Calculations on CdLa3O (space group Pm-3m) (+2% uniaxial strain along [110], other dimensions held) with DFT-PBEsol yield a lowest q = 0 optical phonon frequency ν$_{opt}$ (minus sign if imaginary) of 67.19 cm⁻¹.

With DFT-PBEsol, we obtain for In$_{2}$Ga$_{5}$Sb$_{7}$ (space group R3m, #160) a ΔH$_{f}$ of -0.1 eV/atom.

With rVV10, we obtain for alpha-NSe (under an applied pressure of 0.5 GPa) (remark: without LO-TO splitting) an ω$_{max}$(Γ) of 746 cm⁻¹.

Calculations on BaAg$_{2}$SiTe$_{3}$Se (space group Cm, #8) with SevenNet-l3i5 (machine-learned potential) yield a ΔH$_{f}$ of -0.6 eV/atom.

With PET-OMAD-S (machine-learned potential), we obtain for TiIrRhIn (space group I-4m2) (-1% biaxial strain in the (001) plane) (remark: without LO-TO splitting) an ω$_{max}$(Γ) of 245 cm⁻¹.

Calculations on rock-salt MgSe (space group Fm-3m) with DFT (r2SCAN) yield a VRH shear modulus G of 46.96 GPa, a Hill-averaged Young's modulus of 114.2 GPa, an energy difference ΔE with respect to the zincblende phase of 9.37 meV per atom, a Poisson's ratio (Voigt–Reuss–Hill average) of 0.216 and a polycrystalline longitudinal sound velocity of 5.554 km/s.

Calculations on Sr$_{2}$CoPdN (space group P4/mmm, #123) with DFT-PBEsol yield an average volume per atom of 20 Å³ per atom.

With DFT-PBEsol, we obtain for MgHg$_{2}$Te$_{3}$ (space group Cmc2$_{1}$, #36) a lowest q = 0 optical phonon frequency ν$_{opt}$ (minus sign if imaginary) of 20.13 cm⁻¹.